DFT results

formula & space group & functional & volume [Å³ per atom] \\
\hline
Y4MgRh & F-43m, no. 216 & DFT (r2SCAN) & 27 \\
ScRhIrGa & F-43m, no. 216 & DFT (r2SCAN) & 15 \\